DFT results

gallium nitride, Mn–Be defect pair (Mn_Ga–Be_Ga), charge +1, spin 1, about Cs symmetry, nucleus: Ga with 4 N at 1.92 to 2.04 Å, 3.19 Å from the atom with the most spin, mean of 2 alike / PBEsol on HSE06 geometries (remark: the isotropic part lacks core polarization) / isotropic hyperfine parameter a(⁶⁹Ga) 32.9 MHz / ⁶⁹Ga anisotropic hyperfine parameter b (A∥ = a + 2b) 2.97 MHz
beta-gallium(III) oxide (C2/m, no. 12), Sn–N defect pair (Sn_Ga–N_O), charge +1, spin 1/2, on the Ga site with 6 O at a mean 2.00 Å and the O site with 3 Ga at a mean 1.87 Å, about Cs symmetry, nucleus: Ga with 4 O at 1.82 to 1.89 Å, 3.46 Å from the atom with the most spin, mean of 2 alike / PBEsol on HSE06 geometries (remark: the isotropic part lacks core polarization) / isotropic hyperfine parameter a(⁶⁹Ga) -10.9 MHz / ⁶⁹Ga anisotropic hyperfine parameter b (A∥ = a + 2b) 0.42 MHz
zinc-blende GaP (F-43m), Hg on Ga's site, charge 0, spin 1/2, about Cs symmetry, nucleus: Ga with 4 P at 2.34 to 2.37 Å, 2.34 Å from the atom with the most spin, mean of 2 alike / r2SCAN on HSE06 geometries (remark: probably depends on the cell's size; sensitive to the k-mesh; the isotropic part lacks core polarization; in a test radical the isotropic part was over 25% off the all-electron value) / isotropic hyperfine parameter a(⁶⁹Ga) -27.8 MHz / ⁶⁹Ga anisotropic hyperfine parameter b (A∥ = a + 2b) 1.88 MHz